{"formula": "SnTi2Al2Si2O13", "sg": "P312", "xc": "r²SCAN", "electronic part of the relative permittivity (εel)": 3.59, "lowest zone-center optical phonon frequency [1/cm]": 118, "highest phonon frequency at Γ with the non-analytical term correction [1/cm]": 1289}